1. Ni4Ga3Si (space group Im-3m): r2SCAN meta-GGA calculated density 8.43 g/cc, formation energy with respect to competing phases 118 meV/atom, energy of cohesion 4.32 eV/atom, total DOS at the Fermi energy 0.34 per eV per atom
2. CuGeAsSe (space group Pmn2$_1$): HSE06 hybrid DFT magnetic moment per atom 0.00 Bohr magnetons per atom
3. Ti$_4$GeSi$_7$ (space group P$\bar{1}$), (23$\bar{1}$) surface plane: r2SCAN+rVV10 E$_{surf}$ 1.79 J/m²
4. AcPt2In (space group P63/mmc): r2SCAN meta-GGA magnetic moment per atom 0.00 Bohr magnetons per atom